| Crystal | Symmetry | Method | Result |
|---|---|---|---|
| intermetallic La2Rh2Sn | #71 | r2SCAN meta-GGA | wavelength of the dip in reflectivity 470 nm; R_min at the reflectivity dip 47 % |
| TiTaRh | C2/m | r2SCAN meta-GGA | interband contribution to ε2 at 0.5 eV 52; interband contribution to ε2 at 0.75 eV 43; interband contribution to ε2 at 1 eV 47; interband contribution to ε2 at 1.25 eV 32; interband contribution to ε2 at 1.5 eV 25; interband contribution to ε2 at 2 eV 25 |
| intermetallic Sc3MnPd12 | #123 | r2SCAN meta-GGA | Bader volume averaged over Sc sites 9.8 Å^3; Bader volume averaged over Mn sites 11.1 Å^3; Bader volume averaged over Pd sites 17.3 Å^3 |
| manganese neptunium oxide (MnNpO4) | #65 | r2SCAN+U | E_f -2.67 eV atom⁻¹ |
| sodium barium sulfide (Na2BaS2) | #164 | r2SCAN+rVV10 | shortest Na–S bond length 2.80 Å; shortest Ba–S bond length 3.20 Å |
| intermetallic TiCr2Co9 | #160 | r2SCAN meta-GGA | cell volume per atom 11.2 Å^3/atom |
| lanthanum tin germanide (LaSnGe) | #63 | r2SCAN meta-GGA | Sn 5p orbital occupancy per atom 2.5; tin 5p band centre (filled states only, Fermi level at zero) -2.46 eV; Ge 4s orbital occupancy per atom 1.3; germanium 4s band centre (filled states only, Fermi level at zero) -8.42 eV; Ge 4p orbital occupancy per atom 2.7; germanium 4p band centre (filled states only, Fermi level at zero) -2.65 eV |
| vanadium molybdenum silicide (VMoSi) | #189 | r2SCAN meta-GGA | wavelength of the dip in reflectivity 480 nm; R_min at the reflectivity dip 50 % |